Computed values

Task: estimate the ωB97M-V without VV10//ωB97X-D3(BJ) result for gaseous MoClBr (name: bromochloromolybdenum) (remark: not checked against measurements).
Answer: mean static electronic polarizability volume α′ 11.9 Å3